Computed values

Task: estimate the HSE12s result for BaRu2BiP (I4mm, tetragonal) (remark: without LO-TO splitting).
Answer: ω_max(Γ) 373 cm⁻¹

Q: What does r²SCAN give for InPSTe2 (Imm2, orthorhombic) (under 0.5 GPa pressure)?
A: The maximum first-shell bond length around sulfur is 2.952 Å and the relative volume change is -2.777 %.

Task: estimate the HSE result for W2CoAl3 (R-3m, rhombohedral) (remark: doubtful: it includes the strain energy of another functional's geometry).
Answer: ΔE_f -0.2 eV atom⁻¹

Task: estimate the r²SCAN result for HfTiNi2Si2 (Amm2, orthorhombic).
Answer: cell length a 3.614 Å, unit-cell parameter b 3.512 Å, c-axis length 13.64 Å, calculated density 7.670 g/cm^3, mean nearest-neighbour (NN) spacing 2.493 Å and minimum first-shell distance around Ti 2.397 Å